First-principles data

We ran PBEsol on the (0001) surface of rhombohedral SnSb₃ (space group R3̄m) (11.0 Å thick) (remark: doubtful) and found that its mean density of states in a window of roughly ±0.2 eV centred on EF is 0.382 states/eV per atom. We ran PBEsol on a (100) thin film of Ti₅Sn (thickness ≈ 8 Å, Hf substituted for the outermost Ti) and found that its mean density of states in a window of roughly ±0.2 eV centred on EF is 1.116 states/eV per atom. When the (001) surface of tetragonal U₂RuC₂ (space group I4/mmm) (18.5 Å thick) is calculated with LDA, the mean density of states in a window of roughly ±0.2 eV centred on EF is 1.602 states/eV per atom, the degree of spin polarisation around EF is 21.80 % and the largest local magnetic moment (spin contribution) is 0.596 μB. When trigonal RbLiHgF₆ (space group P312) is calculated with LDA, the mean density of states in a window of roughly ±0.2 eV centred on EF is 1.103 states/eV per atom. When a (110) thin film of HfAu₂Zn (thickness ≈ 9 Å, Mn substituted for the outermost Hf) is calculated with HSE06, the mean density of states in a window of roughly ±0.2 eV centred on EF is 0.269 states/eV per atom, the degree of spin polarisation around EF is -11.48 % and the largest local magnetic moment (spin contribution) is 4.603 μB. We ran r2SCAN+rVV10 on the (101̄0) surface of rhombohedral ordered Sn₀.₂₅Ge₀.₇₅ (space group R3̄) (9.0 Å thick) (remark: doubtful) and found that its mean density of states in a window of roughly ±0.2 eV centred on EF is 0.277 states/eV per atom. When a sheet of WReSSe3 (space group Pmn21) (1 layer) is calculated with HSE03+SOC (remark: doubtful: the cells may differ in a second way, such as a distortion that only some of them made, so their differences needn't come from the stated change), the mean density of states in a window of roughly ±0.2 eV centred on EF is 0.397 states/eV per atom. When a (010) film of Pt2B (about 8 Å thick) is calculated with PBEsol (remark: doubtful), the mean density of states in a window of roughly ±0.2 eV centred on EF is 0.323 states/eV per atom.